Compound & System & Method & Remark & Result \\
\hline
non-crystalline In-Zn oxide of metal composition In:Zn = 1:1 & O atom (neighbours Zn at 1.97 Å (which has 4 O), In at 2.15 Å (5 O), In at 2.22 Å (6 O), In at 2.28 Å (5 O); 5.39 Å from the defect) at an O vacancy holding one H (charge 0; as H on metal; the missing O was bonded to 2 In and 2 Zn; nearest metals In at 2.0 Å, Zn at 2.1 Å, In at 2.2 Å, Zn at 2.3 Å and Zn at 3.0 Å) & LAK on r2SCAN geometries & a learned potential made the glass; it may ionize in a larger cell; this form is never the stable one in HSE06 & integrated s spin density within the atom's PAW sphere 0.006 electrons; spin-up minus spin-down p occupancy of the atom's PAW sphere 0.063 electrons \\
amorphous In-Ga oxide (In:Ga = 1:2) & In atom (neighbours O at 2.08, 2.09, 2.21, 2.27, 2.27 and 2.41 Å; nearest metal Ga at 3.09 Å; 4.67 Å from the defect) at an O vacancy (charge +1; the missing O was bonded to 1 In and 2 Ga; nearest metals In at 2.1 Å, Ga at 2.3 Å, Ga at 2.4 Å, In at 3.1 Å and Ga at 3.5 Å) & DFT (r2SCAN) & a learned potential made the glass; this form is never the stable one in HSE06 & integrated s spin density within the atom's PAW sphere 0.003 electrons; spin-up minus spin-down p occupancy of the atom's PAW sphere 0.001 electrons; atomic d spin population ρ$_{d}$ within the PAW radius 0.001 electrons \\
non-crystalline In-Zn oxide of metal composition In:Zn = 1:2 & Zn atom (neighbours O at 1.85, 1.97 and 1.99 Å; nearest metal Zn at 2.85 Å; 2.02 Å from the defect) at an O vacancy (charge +1; the missing O was bonded to 2 In and 2 Zn; nearest metals In at 1.8 Å, Zn at 2.0 Å, In at 2.6 Å, Zn at 3.0 Å and Zn at 3.0 Å) & DFT (r2SCAN) & a learned potential made the glass; this form is never the stable one in HSE06 & integrated s spin density within the atom's PAW sphere 0.020 electrons; spin-up minus spin-down p occupancy of the atom's PAW sphere 0.030 electrons; atomic d spin population ρ$_{d}$ within the PAW radius 0.013 electrons \\
non-crystalline Ga-Zn oxide of metal composition Ga:Zn = 2:1 & Ga atom (neighbours O at 1.85, 1.86 and 1.92 Å; nearest metal Ga at 3.02 Å; 1.77 Å from the defect) with the most spin in its sphere at an O vacancy (charge +1; the missing O was bonded to 2 Ga and 2 Zn; nearest metals Ga at 1.8 Å, Zn at 2.1 Å, Ga at 2.4 Å, Zn at 2.5 Å and Ga at 3.4 Å) & DFT (r2SCAN) & a learned potential made the glass; this form is never the stable one in HSE06 & integrated s spin density within the atom's PAW sphere 0.156 electrons; spin-up minus spin-down p occupancy of the atom's PAW sphere 0.128 electrons; atomic d spin population ρ$_{d}$ within the PAW radius 0.000 electrons \\
amorphous In-Ga-Zn oxide (In:Ga:Zn = 1:1:2) & O atom (neighbours Zn at 1.88 Å (which has 4 O), In at 2.18 Å (6 O), In at 2.18 Å (6 O), In at 2.27 Å (6 O); 2.42 Å from the defect) with the most spin in its sphere at interstitial H (charge 0; as H on metal; nearest metals Zn at 1.7 Å, In at 1.8 Å, Zn at 2.7 Å, Ga at 3.3 Å and In at 3.4 Å) & DFT (r2SCAN) & a learned potential made the glass; the structure isn't a minimum in HSE06; this form is never the stable one in HSE06 & integrated s spin density within the atom's PAW sphere 0.004 electrons; spin-up minus spin-down p occupancy of the atom's PAW sphere 0.185 electrons \\
amorphous In-Ga oxide (In:Ga = 1:1) & In atom (neighbours O at 2.04, 2.06, 2.13, 2.18 and 2.27 Å; nearest metal Ga at 3.01 Å; 5.11 Å from the defect) at an O vacancy (charge +1; the missing O was bonded to 2 In and 1 Ga; nearest metals In at 2.0 Å, Ga at 3.1 Å, In at 3.1 Å, Ga at 3.2 Å and Ga at 3.2 Å) & LAK on r2SCAN geometries & a learned potential made the glass; this form is never the stable one in HSE06 & integrated s spin density within the atom's PAW sphere 0.004 electrons; spin-up minus spin-down p occupancy of the atom's PAW sphere 0.002 electrons; atomic d spin population ρ$_{d}$ within the PAW radius 0.001 electrons \\
amorphous Ga2O3 & O atom (neighbours Ga at 1.90 Å (which has 4 O), Ga at 1.91 Å (5 O), Ga at 1.95 Å (4 O); 2.4 Å from the defect) at interstitial H (charge 0; as H on metal; nearest metals Ga at 1.8 Å, Ga at 1.9 Å, Ga at 2.4 Å, Ga at 2.9 Å and Ga at 3.0 Å) & HSE06 on r2SCAN geometries & a learned potential made the glass; the structure isn't a minimum in HSE06; this form is never the stable one in HSE06 & integrated s spin density within the atom's PAW sphere 0.007 electrons; spin-up minus spin-down p occupancy of the atom's PAW sphere 0.060 electrons \\
a-In–Ga–Zn–O with cation ratio In:Ga:Zn = 10:1:1 & O atom (neighbours In at 2.15 Å (which has 5 O), In at 2.16 Å (6 O), In at 2.19 Å (4 O), In at 2.34 Å (6 O); 3.18 Å from the defect) at an O vacancy (charge +1; the missing O was bonded to 4 In; nearest metals In at 2.2 Å, In at 2.2 Å, In at 2.3 Å, In at 2.3 Å and In at 3.4 Å) & LAK on r2SCAN geometries & a learned potential made the glass; it may ionize in a larger cell; this form is never the stable one in HSE06 & integrated s spin density within the atom's PAW sphere 0.005 electrons; spin-up minus spin-down p occupancy of the atom's PAW sphere 0.042 electrons \\
non-crystalline In-Zn oxide of metal composition In:Zn = 2:1 & In atom (neighbours O at 2.06, 2.08, 2.10, 2.19 and 2.23 Å; nearest metal Zn at 3.20 Å; 4.65 Å from the defect) at an O vacancy (charge +1; the missing O was bonded to 1 In and 3 Zn; nearest metals Zn at 1.9 Å, Zn at 2.4 Å, In at 2.4 Å, Zn at 2.5 Å and In at 3.3 Å) & HSE06 on r2SCAN geometries & a learned potential made the glass; this form is never the stable one in HSE06 & integrated s spin density within the atom's PAW sphere -0.001 electrons; spin-up minus spin-down p occupancy of the atom's PAW sphere -0.001 electrons; atomic d spin population ρ$_{d}$ within the PAW radius 0.000 electrons \\
non-crystalline Ga-Zn oxide of metal composition Ga:Zn = 1:5 & Zn atom (neighbours O at 1.83, 1.91 and 1.96 Å; nearest metal Zn at 2.94 Å; 2.34 Å from the defect) at an O vacancy (charge +1; the missing O was bonded to 5 Zn; nearest metals Zn at 2.2 Å, Zn at 2.2 Å, Zn at 2.3 Å, Zn at 2.4 Å and Zn at 2.7 Å) & DFT (r2SCAN) & a learned potential made the glass; it may ionize in a larger cell; this form is never the stable one in HSE06 & integrated s spin density within the atom's PAW sphere 0.003 electrons; spin-up minus spin-down p occupancy of the atom's PAW sphere 0.003 electrons; atomic d spin population ρ$_{d}$ within the PAW radius 0.008 electrons \\
a-In–Ga–Zn–O with cation ratio In:Ga:Zn = 2:1:1 & Ga atom (neighbours O at 1.86, 1.91, 1.95, 1.97 and 2.02 Å; H at 1.90 Å; nearest metal Zn at 2.86 Å; 1.9 Å from the defect) at interstitial H (charge 0; as H on metal; nearest metals Ga at 1.9 Å, Zn at 2.6 Å, Ga at 2.7 Å, Ga at 2.8 Å and In at 2.9 Å) & HSE06 on r2SCAN geometries & a learned potential made the glass; this form is never the stable one in HSE06 & integrated s spin density within the atom's PAW sphere -0.011 electrons; spin-up minus spin-down p occupancy of the atom's PAW sphere -0.003 electrons; atomic d spin population ρ$_{d}$ within the PAW radius 0.027 electrons \\
low-density a-InGaZnO$_{4}$ (ρ = 5.53 g/cm³) & O atom (neighbours Zn at 1.87 Å (which has 4 O), In at 2.03 Å (4 O), In at 2.09 Å (4 O); 2.02 Å from the defect) at an O vacancy holding one H (charge 0; as H on metal; the missing O was bonded to 3 In and 1 Zn; nearest metals In at 1.8 Å, Zn at 2.2 Å, In at 2.5 Å, In at 2.7 Å and In at 2.8 Å) & LAK on r2SCAN geometries & a learned potential made the glass; it may ionize in a larger cell; this form is never the stable one in HSE06 & integrated s spin density within the atom's PAW sphere 0.004 electrons; spin-up minus spin-down p occupancy of the atom's PAW sphere 0.053 electrons \\
amorphous Ga-Zn oxide (Ga:Zn = 1:1) & O atom (neighbours Ga at 1.87 Å (which has 4 O), Ga at 1.88 Å (4 O), Zn at 2.00 Å (3 O); 3.35 Å from the defect) at an O vacancy holding one H (charge 0; as H on metal; the missing O was bonded to 2 Ga and 1 Zn; nearest metals Ga at 1.8 Å, Zn at 2.0 Å, Ga at 2.9 Å, Zn at 3.0 Å and Zn at 3.1 Å) & DFT (r2SCAN) & a learned potential made the glass; this form is never the stable one in HSE06 & integrated s spin density within the atom's PAW sphere 0.007 electrons; spin-up minus spin-down p occupancy of the atom's PAW sphere 0.051 electrons \\
non-crystalline Ga-Zn oxide of metal composition Ga:Zn = 5:1 & H atom (neighbours Ga at 1.62 Å (which has 3 O), Zn at 1.79 Å (3 O); nearest O at 2.58 and 2.61 Å) at an O vacancy holding one H (charge 0; as H on metal; the missing O was bonded to 2 Ga and 1 Zn; nearest metals Ga at 1.8 Å, Ga at 2.0 Å, Zn at 2.4 Å, Ga at 3.1 Å and Ga at 3.1 Å) & DFT (r2SCAN) & a learned potential made the glass; this form is never the stable one in HSE06 & integrated s spin density within the atom's PAW sphere 0.002 electrons \\
a-In–Ga–Zn–O with cation ratio In:Ga:Zn = 4:2:3 & In atom (neighbours O at 2.04, 2.04, 2.06 and 2.07 Å; nearest metal Ga at 3.26 Å; 4.85 Å from the defect) at an O vacancy (charge +1; the missing O was bonded to 1 In, 1 Ga and 1 Zn; nearest metals Ga at 1.9 Å, Zn at 2.4 Å, In at 2.5 Å, Zn at 2.9 Å and In at 3.5 Å) & LAK on r2SCAN geometries & a learned potential made the glass; it may ionize in a larger cell; this form is never the stable one in HSE06 & integrated s spin density within the atom's PAW sphere 0.005 electrons; spin-up minus spin-down p occupancy of the atom's PAW sphere 0.001 electrons; atomic d spin population ρ$_{d}$ within the PAW radius 0.001 electrons \\
non-crystalline In-Ga oxide of metal composition In:Ga = 3:1 & In atom (neighbours O at 2.02, 2.03, 2.04 and 2.06 Å; nearest metal Ga at 3.42 Å; 2.32 Å from the defect) at an O vacancy (charge +1; the missing O was bonded to 2 In and 1 Ga; nearest metals Ga at 2.0 Å, In at 2.3 Å, In at 2.4 Å, Ga at 2.9 Å and In at 3.5 Å) & HSE06 on r2SCAN geometries & a learned potential made the glass; it may ionize in a larger cell; this form is never the stable one in HSE06 & integrated s spin density within the atom's PAW sphere 0.008 electrons; spin-up minus spin-down p occupancy of the atom's PAW sphere 0.004 electrons; atomic d spin population ρ$_{d}$ within the PAW radius 0.003 electrons \\